First-principles data

niobium diphosphide (NbP$_2$) (#12), biaxial ε$_∥$ = -3%, (010) plane by r²SCAN+rVV10 → energy relative to the unstrained cell 38.24 meV/atom, mean in-plane stress, positive in tension -12.88 GPa
BePb3S4 (R-3m) by PET-OMAD-S (machine-learned potential) → formation energy -0.45 eV/atom
Br$_4$HgPbTl$_2$ (#12), biaxial ε$_∥$ = -1%, (100) plane by WC → hole mass (harmonic mean over directions) 0.459 m_e
HfS$_2$Te$_2$W (#164) by r²SCAN+D3(BJ) → formation energy -0.66 eV/atom
LaPd$_5$ (#216) by HSE (remark: without LO-TO splitting) → highest zone-center phonon frequency 272 cm-1
S$_4$SeSr$_6$Te (#12), under 0.5 GPa pressure by GGA-PBEsol → hole mass (harmonic mean over directions) 0.478 m_e
HfO$_5$PbSi (#15), biaxial ε$_∥$ = +1.5%, (100) plane by MACE-MPA-0 (machine-learned potential) → energy relative to the unstrained cell 5.475 meV/atom, mean in-plane stress, positive in tension 4.013 GPa
As$_2$HfPb$_2$Zr$_3$ (#156), in the unit cell of HfZr$_3$Sb$_2$As$_2$ by r²SCAN → mean distance to the nearest neighbour 2.743 Å, mean distance from the Pb site to its 6 nearest neighbours 2.966 Å